Computed values

1. aqueous reaction [Zr(C<sub>2</sub>H<sub>3</sub>O<sub>2</sub>)(OH)(H<sub>2</sub>O)<sub>5</sub>]2+ + H<sub>2</sub>O ⇄ [Zr(C<sub>2</sub>H<sub>3</sub>O<sub>2</sub>)(OH)<sub>2</sub>(H<sub>2</sub>O)<sub>5</sub>]+ + H+, ligand, in any protonation state: acetate: PBE0-D3(BJ)/SMD//B3LYP-D4 with 12 explicit outer waters (remark: the same calculation in ωB97M-V/SMD missed its lab check; the method's mean absolute error on like measurements is 2.2 log units) pK_a at 25 °C 3.5
2. aqueous deprotonation reaction [Co(C<sub>6</sub>H<sub>6</sub>O<sub>7</sub>)(H<sub>2</sub>O)<sub>3</sub>]⁺ → [Co(C<sub>6</sub>H<sub>5</sub>O<sub>7</sub>)(H<sub>2</sub>O)<sub>3</sub>] + H⁺, ligand, in any protonation state: citrate: ωB97M-V/C-PCM//B3LYP-D4 with no outer waters and a literature proton hydration energy (remark: the same calculation in ωB97M-V/SMD missed its lab check; a species may have a lower form) pK_a at 25 °C -7.9
3. acid dissociation [Hg(C<sub>2</sub>H<sub>3</sub>N<sub>3</sub>)(H<sub>2</sub>O)<sub>5</sub>]²⁺ ⇌ [Hg(C<sub>2</sub>H<sub>3</sub>N<sub>3</sub>)(OH)(H<sub>2</sub>O)<sub>2</sub>]⁺ + 2 H<sub>2</sub>O + H⁺ in water, ligand, in any protonation state: 1,2,4-triazole: r²SCAN-D4/SMD//B3LYP-D4 with 12 explicit outer waters (remark: the same calculation in ωB97M-V/SMD missed its lab check; the method's mean absolute error on like measurements is 2.6 log units) pK_a at 25 °C 0.5
4. the aqueous equilibrium [Bi(C2H7O7P2)(H2O)7]²⁺ ⇌ [Bi(C2H6O7P2)(H2O)6]⁺ + H2O + H⁺, ligand, in any protonation state: 1-hydroxyethane-1,1-diphosphonate: ωB97M-V/SMD//B3LYP-D4 with no outer waters and a literature proton hydration energy (remark: this method missed its lab check; the method's mean absolute error on like measurements is 4.1 log units) pK_a at 25 °C -6.4, Δ<sub>r</sub>G° at 25 °C -36.7 kJ mol⁻¹
5. aqueous deprotonation reaction [Au(C<sub>3</sub>H<sub>4</sub>N<sub>2</sub>)(H<sub>2</sub>O)]⁺ → [Au(C<sub>3</sub>H<sub>4</sub>N<sub>2</sub>)(OH)] + H⁺, ligand, in any protonation state: imidazole: DLPNO-CCSD(T)/CBS//B3LYP-D4 plus ωB97M-V/SMD solvation with no outer waters and a literature proton hydration energy (remark: the same calculation in ωB97M-V/SMD missed its lab check; the method's mean absolute error on like measurements is 4.4 log units) pK_a at 25 °C 3.5
6. dissociation of aqueous [Cr(C<sub>2</sub>H<sub>4</sub>NO<sub>2</sub>)(H<sub>2</sub>O)<sub>4</sub>]²⁺ into [Cr(C<sub>2</sub>H<sub>4</sub>NO<sub>2</sub>)(OH)(H<sub>2</sub>O)<sub>3</sub>]⁺ and H⁺, ligand, in any protonation state: glycinate: r²SCAN-D4/SMD//B3LYP-D4 with no outer waters and a literature proton hydration energy (remark: the same calculation in ωB97M-V/SMD missed its lab check; the method's mean absolute error on like measurements is 4.0 log units) pK_a at 25 °C 0.7
7. the aqueous equilibrium [Cd(C3H3O4)(H2O)5]⁺ + H2O ⇌ [Cd(C3H2O4)(H2O)6] + H⁺, ligand, in any protonation state: malonate: LC-ωPBE-D3(BJ)/SMD//B3LYP-D4 with no outer waters and a literature proton hydration energy (remark: the same calculation in ωB97M-V/SMD missed its lab check; the method's mean absolute error on like measurements is 4.1 log units) pK_a at 25 °C 10.4
8. reaction [FeCl<sub>2</sub>(H<sub>2</sub>O)<sub>4</sub>](aq) ⇌ [FeCl<sub>2</sub>(OH)(H<sub>2</sub>O)<sub>2</sub>]⁻(aq) + H<sub>2</sub>O + H⁺(aq): LC-ωPBE-D3(BJ)/SMD//B3LYP-D4 with no outer waters and a literature proton hydration energy (remark: the same calculation in ωB97M-V/SMD missed its lab check; the method's mean absolute error on like measurements is 4.1 log units) pK_a at 25 °C 8.1
9. aqueous deprotonation reaction [LaF<sub>2</sub>(H<sub>2</sub>O)<sub>6</sub>]⁺ → [LaF<sub>2</sub>(OH)(H<sub>2</sub>O)<sub>5</sub>] + H⁺: LC-ωPBE-D3(BJ)/SMD//B3LYP-D4 with no outer waters and a literature proton hydration energy (remark: the same calculation in ωB97M-V/SMD missed its lab check; the method's mean absolute error on like measurements is 4.1 log units) pK_a at 25 °C 18.2
10. the aqueous equilibrium [La(C2H6O7P2)(H2O)6]⁺ ⇌ [La(C2H5O7P2)(H2O)5] + H2O + H⁺, ligand, in any protonation state: 1-hydroxyethane-1,1-diphosphonate: ωB97M-V/C-PCM//B3LYP-D4 with no outer waters and a literature proton hydration energy (remark: the same calculation in ωB97M-V/SMD missed its lab check) pK_a at 25 °C 4.9
11. the aqueous equilibrium [Ru(C2H7NO)(H2O)4]²⁺ + H2O ⇌ [Ru(C2H7NO)(OH)(H2O)4]⁺ + H⁺, ligand, in any protonation state: ethanolamine: LC-ωPBE-D3(BJ)/SMD//B3LYP-D4 with no outer waters and a literature proton hydration energy (remark: the same calculation in ωB97M-V/SMD missed its lab check; the method's mean absolute error on like measurements is 4.1 log units) pK_a at 25 °C 13.9
12. aqueous deprotonation reaction [Y(C<sub>3</sub>H<sub>2</sub>O<sub>4</sub>)(H<sub>2</sub>O)<sub>5</sub>]⁺ → [Y(C<sub>3</sub>H<sub>2</sub>O<sub>4</sub>)(OH)(H<sub>2</sub>O)<sub>4</sub>] + H⁺, ligand, in any protonation state: malonate: LC-ωPBE-D3(BJ)/SMD//B3LYP-D4 with no outer waters and a literature proton hydration energy (remark: the same calculation in ωB97M-V/SMD missed its lab check; the method's mean absolute error on like measurements is 4.1 log units) pK_a at 25 °C 11.6